BaPtBiAs [Cmcm, #63]
functional: r²SCAN+rVV10
mean interband ε2 from 800 to 2500 nm: 24

CuNi₃Se₆ [R3, #146]
functional: r²SCAN
net moment: 0.00 μB per atom

Ba₄OSe₂S [Imma, #74]
functional: r²SCAN+rVV10
nearest neighbours (Ba–O): 2.87 Å
nearest neighbours (Ba–S): 3.11 Å
nearest neighbours (Ba–Se): 3.17 Å

Ce₃Pt₃InSn₂ [Amm2, #38]
functional: r²SCAN
calculated band gap with spin-orbit coupling: 0.00 eV